Calculated properties

Crystal & Space group & Method & Result \\
\hline
Bi$_{2}$Cs$_{2}$GaLi & Ibam & r²SCAN+rVV10 & occupied Bi 6s band center relative to the valence band maximum -10.38 eV; Bi 6p orbital occupancy per atom 4.1; occupied Bi 6p band center relative to the valence band maximum -1.56 eV \\
Cl$_{5}$InMnSr & C2/c & r²SCAN+U+rVV10 & occupied Cl 3p band center relative to the valence band maximum -2.42 eV \\
BrCl$_{3}$H$_{2}$Y$_{2}$ & P3m1 & r²SCAN+rVV10 & occupied Cl 3p band center relative to the valence band maximum -2.51 eV \\
AgNp$_{3}$Rb$_{2}$S$_{8}$ & P1 & r²SCAN+rVV10 & occupied Np 5f band center relative to the valence band maximum -1.13 eV; S 3p orbital occupancy per atom 4.5; occupied S 3p band center relative to the valence band maximum -2.39 eV \\